1. Al(acac)I2 adsorbed on Al-terminated Ni2Al3(10-11), acac: acetylacetonate: optB88-vdW//rev-vdW-DF2 (remark: the same calculation in rev-vdW-DF2 missed its lab check on binding energies; some starts fell apart, so it may be short-lived) Gibbs free energy change on adsorption (harmonic) at 200 °C and 10 Pa -1.46 eV, Gibbs free energy change on adsorption (harmonic) at 300 °C and 10 Pa -1.14 eV, Gibbs free energy change on adsorption (harmonic) at 400 °C and 10 Pa -0.81 eV
2. SiCl2 adsorbate on a Mo/Si-terminated (110) slab of tetragonal MoSi2: rev-vdW-DF2 (remark: this method missed its lab check on binding energies) Gibbs free energy change on adsorption (harmonic) at 200 °C and 10 Pa -1.21 eV, Gibbs free energy change on adsorption (harmonic) at 300 °C and 10 Pa -0.95 eV, Gibbs free energy change on adsorption (harmonic) at 400 °C and 10 Pa -0.69 eV
3. Al(C2H5)2Br on Al-terminated D0₂₃-ZrAl3(110): r²SCAN+rVV10//rev-vdW-DF2 (remark: the same calculation in rev-vdW-DF2 missed its lab check on binding energies; some starts fell apart, so it may be short-lived) Gibbs free energy change on adsorption (harmonic) at 200 °C and 10 Pa -0.45 eV, Gibbs free energy change on adsorption (harmonic) at 300 °C and 10 Pa -0.17 eV, Gibbs free energy change on adsorption (harmonic) at 400 °C and 10 Pa 0.10 eV
4. Al(N(CH3)2)2Cp adsorbed on Al/Cu-terminated θ-CuAl2(101): r²SCAN+rVV10//rev-vdW-DF2 (remark: the same calculation in rev-vdW-DF2 missed its lab check on binding energies; the surface itself rearranges) Gibbs free energy change on adsorption (harmonic) at 200 °C and 10 Pa -1.00 eV, Gibbs free energy change on adsorption (harmonic) at 300 °C and 10 Pa -0.67 eV, Gibbs free energy change on adsorption (harmonic) at 400 °C and 10 Pa -0.34 eV
5. HI on Pt(111): r²SCAN+rVV10//rev-vdW-DF2 (remark: the same calculation in rev-vdW-DF2 missed its lab check on binding energies; some starts fell apart, so it may be short-lived) Gibbs free energy change on adsorption (harmonic) at 200 °C and 10 Pa 0.17 eV, Gibbs free energy change on adsorption (harmonic) at 300 °C and 10 Pa 0.37 eV, Gibbs free energy change on adsorption (harmonic) at 400 °C and 10 Pa 0.58 eV
6. Mo(CH2CHCH2)Cp(CO)2 adsorbed on Mo(111): optB88-vdW//rev-vdW-DF2 (remark: the same calculation in rev-vdW-DF2 missed its lab check on binding energies; some starts fell apart, so it may be short-lived) Gibbs free energy change on adsorption (harmonic) at 200 °C and 10 Pa -3.13 eV, Gibbs free energy change on adsorption (harmonic) at 300 °C and 10 Pa -2.79 eV, Gibbs free energy change on adsorption (harmonic) at 400 °C and 10 Pa -2.45 eV
7. Al(CH3CH(CH2)CH3)2(acac) adsorbed on Al/Ru-terminated RuAl(110), acac: acetylacetonate: rev-vdW-DF2 (remark: this method missed its lab check on binding energies) Gibbs free energy change on adsorption (harmonic) at 200 °C and 10 Pa -0.85 eV, Gibbs free energy change on adsorption (harmonic) at 300 °C and 10 Pa -0.48 eV, Gibbs free energy change on adsorption (harmonic) at 400 °C and 10 Pa -0.11 eV
8. Al(EtCp) adsorbed on Al-terminated NiAl(100): RPBE//rev-vdW-DF2 (remark: the same calculation in rev-vdW-DF2 missed its lab check on binding energies; an adsorbate's ring lies on the surface, and has nearly left its metal) Gibbs free energy change on adsorption (harmonic) at 200 °C and 10 Pa 0.33 eV, Gibbs free energy change on adsorption (harmonic) at 300 °C and 10 Pa 0.65 eV, Gibbs free energy change on adsorption (harmonic) at 400 °C and 10 Pa 0.96 eV
9. Al(CH3)Cl2 on Rh(100): rev-vdW-DF2 (remark: this method missed its lab check on binding energies; some starts fell apart, so it may be short-lived) Gibbs free energy change on adsorption (harmonic) at 200 °C and 10 Pa -1.02 eV, Gibbs free energy change on adsorption (harmonic) at 300 °C and 10 Pa -0.76 eV, Gibbs free energy change on adsorption (harmonic) at 400 °C and 10 Pa -0.50 eV
10. SiH2F2 adsorbed on the Si-terminated HfSi(210) surface (b < c < a): r²SCAN+rVV10//rev-vdW-DF2 (remark: the same calculation in rev-vdW-DF2 missed its lab check on binding energies; some starts fell apart, so it may be short-lived) Gibbs free energy change on adsorption (harmonic) at 200 °C and 10 Pa -0.24 eV, Gibbs free energy change on adsorption (harmonic) at 300 °C and 10 Pa 0.02 eV, Gibbs free energy change on adsorption (harmonic) at 400 °C and 10 Pa 0.27 eV
11. Al(C2H5)2Cl on the Al-terminated (110) surface of Al3Ti: optB88-vdW//rev-vdW-DF2 (remark: the same calculation in rev-vdW-DF2 missed its lab check on binding energies; some starts fell apart, so it may be short-lived) Gibbs free energy change on adsorption (harmonic) at 200 °C and 10 Pa 0.03 eV, Gibbs free energy change on adsorption (harmonic) at 300 °C and 10 Pa 0.30 eV
12. SiH3CH3 adsorbate on the Co/Si-terminated CoSi2(110) facet: optB88-vdW//rev-vdW-DF2 (remark: the same calculation in rev-vdW-DF2 missed its lab check on binding energies; some starts fell apart, so it may be short-lived) Gibbs free energy change on adsorption (harmonic) at 200 °C and 10 Pa 0.66 eV, Gibbs free energy change on adsorption (harmonic) at 300 °C and 10 Pa 0.86 eV, Gibbs free energy change on adsorption (harmonic) at 400 °C and 10 Pa 1.06 eV
13. C2H4 adsorbed on Hf/N-terminated HfN(100): r²SCAN+rVV10//rev-vdW-DF2 (remark: the same calculation in rev-vdW-DF2 missed its lab check on binding energies) Gibbs free energy change on adsorption (harmonic) at 200 °C and 10 Pa -0.32 eV, Gibbs free energy change on adsorption (harmonic) at 300 °C and 10 Pa -0.07 eV, Gibbs free energy change on adsorption (harmonic) at 400 °C and 10 Pa 0.17 eV
14. NO adsorbed on Al/Cu-terminated η2-CuAl(001) (axes b < c < a): r²SCAN+rVV10//rev-vdW-DF2 (remark: the same calculation in rev-vdW-DF2 missed its lab check on binding energies) Gibbs free energy change on adsorption (harmonic) at 200 °C and 10 Pa -1.35 eV, Gibbs free energy change on adsorption (harmonic) at 300 °C and 10 Pa -1.10 eV, Gibbs free energy change on adsorption (harmonic) at 400 °C and 10 Pa -0.84 eV
15. SiCl3F adsorbed on a Si-terminated ZrSi2(021) slab (axes c < a < b): r²SCAN+rVV10//rev-vdW-DF2 (remark: the same calculation in rev-vdW-DF2 missed its lab check on binding energies) Gibbs free energy change on adsorption (harmonic) at 200 °C and 10 Pa 0.84 eV, Gibbs free energy change on adsorption (harmonic) at 300 °C and 10 Pa 1.08 eV, Gibbs free energy change on adsorption (harmonic) at 400 °C and 10 Pa 1.31 eV
16. CH2CHCHCH2 on Ir(100): r²SCAN+rVV10//rev-vdW-DF2 (remark: the same calculation in rev-vdW-DF2 missed its lab check on binding energies) Gibbs free energy change on adsorption (harmonic) at 200 °C and 10 Pa -2.07 eV, Gibbs free energy change on adsorption (harmonic) at 300 °C and 10 Pa -1.78 eV, Gibbs free energy change on adsorption (harmonic) at 400 °C and 10 Pa -1.50 eV